PBEsol predicts that the layered Ruddlesden-Popper perovskite Ba4Ti3O10 ((001) film, in-plane biaxial strain of -2%, space group No. 42 (Fmm2), axes of the ideal parent RP cell, a ≤ b) (remark: not checked against measurements; functionals disagree on whether it's polar; the soft mode is very sensitive to the pseudopotentials; the cell is polar, so this may be a frozen ferroelectric's response) has an ionic contribution to the polarization based on formal charges of 2.0 μC/cm2. DD-RSH-CAM gives interstitial palladium (Pd_{i}) in zinc-blende AlP (F-43m, cubic) (remark: a lower state may be missing; a charge may not be stable; this method missed its lab check on levels) an emission bandwidth at 300 K for electron capture by a center of charge +1 of 0.28 eV. rev-vdW-DF2 on r²SCAN+rVV10 geometries predicts that lone indium atom on a free-standing one-layer 1T-SnS2 membrane with two S vacancies, one in each face and as near each other as possible (remark: the same calculation in r2SCAN+rVV10 missed its lab check; a lower state that displaces an atom of the sheet isn't counted) has a binding energy at the most stable site, relative to the free atom (positive = bound) of 2.35 eV and an energy of the lowest-energy site referenced to the adatom on the pristine sheet of 0.05 eV. DD-PBE0 on HSE06 geometries gives the boron-zirconium pair (BSi–ZrSi) in low quartz (SiO2) (charge 0, spin 1/2, about C1 symmetry, nucleus: O with 1 B at 1.48 Å and 1 Zr at 2.06 Å, with the most spin) a ¹⁷O Fermi contact term of -67.3 MHz, an electron–nuclear dipolar coupling constant T for ¹⁷O (A∥ = A_iso + 2T) of -103 MHz, a ¹⁷O nuclear quadrupole coupling e²Qq/h of -10.9 MHz and an integrated spin magnetization in the atom's Voronoi volume of 0.657 electrons. HSE06 gives interstitial iron (Fe_{i}) in Ge (at the measured lattice, charge +1, spin 3/2, about C3v symmetry, nucleus: Ge with 4 Ge at 2.43 to 2.44 Å, 4.99 Å from the atom with the most spin) (remark: the isotropic part lacks core polarization) a ⁷³Ge principal hyperfine coupling constant of smallest magnitude of -1.96 MHz, a germanium-73 hyperfine tensor eigenvalue with the middle absolute value of -1.96 MHz and a ⁷³Ge principal hyperfine coupling constant (largest in magnitude) of -2.94 MHz. r2SCAN gives Sr on Hf's site next to W on Hf's site in HfZrO4 (Pc) (an ordered alloy, in its lowest form at each charge) (remark: not checked against measurements) a relaxation volume for q = -1, EF at the VBM of 10.6 Å³ and a relaxation volume of the defect with charge -1, electron chemical potential at the CBM of 8.5 Å³. G0W0@ωB97X-D3(BJ)//ωB97X-D3(BJ) gives gaseous Si(vinyl)2 (name: divinylsilicon) a binding energy of occupied level 1, counted from the highest, with levels of like energy grouped of 8.4 eV, a binding energy of occupied level 2, counted from the highest, with levels of like energy grouped of 10.3 eV, a binding energy of occupied level 3, counted from the highest, with levels of like energy grouped of 10.9 eV, a binding energy of occupied level 4, counted from the highest, with levels of like energy grouped of 10.9 eV, a binding energy of occupied level 5, counted from the highest, with levels of like energy grouped of 13.5 eV and a binding energy of occupied level 6, counted from the highest, with levels of like energy grouped of 13.8 eV. r2SCAN gives a recoiling In atom in InGaAs2 (CuAu-ordered zinc blende structure, bonded to 4 As, 144-atom cell at 0 K, kicked along [-0.52 -0.3 1], 24° from pointing at a bonded neighbour, on a line that passes 1.1 Å from the As atom 2.4 Å ahead, one trajectory after a recoil of 17.2 eV) (remark: not checked against measurements) a trajectory maximum of E_pot − E_pot(perfect crystal) of 13.95 eV.